Simulation summary

1. Hf₆AlGaN (P3m1, trigonal): DFT-r2SCAN volume 18.3 Å³ per atom